DFT results

r2SCAN gives Ga2In7 (P-31m) a formation enthalpy of 0.1 eV atom⁻¹.
r2SCAN+rVV10 gives NpPb2Se6Tl3 (C2/m) a formation enthalpy of -0.8 eV atom⁻¹.
r2SCAN+rVV10 predicts that Br9P2Rb3 (P-3m1) has a formation enthalpy of -1.1 eV atom⁻¹.
r2SCAN gives AgAsS4Sn (Imma) a formation enthalpy of -0.3 eV atom⁻¹.
r2SCAN gives SrRh2Ga5 (Immm) a formation enthalpy of -0.6 eV atom⁻¹.
r2SCAN predicts that CaInLiN2 (P2_1/c) has a formation enthalpy of -0.6 eV atom⁻¹.
r2SCAN predicts that Ga2MnNi9 (P4/mmm) has a formation enthalpy of -0.2 eV atom⁻¹.
r2SCAN+U+rVV10 predicts that Br3Cl3V2 (P1) has a formation enthalpy of -1.2 eV atom⁻¹.
r2SCAN gives Be2Na4O5Rb2 (P4_2/mnm) a formation enthalpy of -1.9 eV atom⁻¹.
r2SCAN gives BaCa2Mg (P4/mmm) a formation enthalpy of 0.0 eV atom⁻¹.
r2SCAN+rVV10 gives C16H13NO (P-1) a formation enthalpy of -0.1 eV atom⁻¹.
r2SCAN gives LaRhIn (C2/m) a formation enthalpy of -0.8 eV atom⁻¹.
r2SCAN+rVV10 predicts that BaHHgSb (P3m1) has a formation enthalpy of -0.7 eV atom⁻¹.
r2SCAN predicts that Ag3Cu2 (C2/m) has a formation enthalpy of 0.1 eV atom⁻¹.
r2SCAN+U gives O6PuRb2U (Fm-3m) a formation enthalpy of -3.0 eV atom⁻¹.
r2SCAN gives CuMg17Zn11 (Cm) a formation enthalpy of -0.1 eV atom⁻¹.
r2SCAN+rVV10 gives C20H26N10O14 (P-1) a formation enthalpy of -0.2 eV atom⁻¹.
r2SCAN+rVV10 predicts that K2CdZrSe4 (P2/m) has a formation enthalpy of -1.4 eV atom⁻¹.
r2SCAN gives CaPb (P4/mmm) a formation enthalpy of -0.7 eV atom⁻¹. In the lab, CaPb (P4/mmm) shows a formation enthalpy of -0.6203 eV/atom.
r2SCAN gives HfIn7Mg4 (P-3m1) a formation enthalpy of -0.1 eV atom⁻¹.
r2SCAN+rVV10 gives Ra3Te7Th (Imm2) a formation enthalpy of -1.5 eV atom⁻¹.
r2SCAN gives Al4Lu2O15Sr6 (C2) a formation enthalpy of -3.4 eV atom⁻¹.
r2SCAN gives Co3Sc (P6_3/mmc) a formation enthalpy of -0.2 eV atom⁻¹.
r2SCAN+rVV10 gives Cs2Se (Pnma) a formation enthalpy of -1.3 eV atom⁻¹.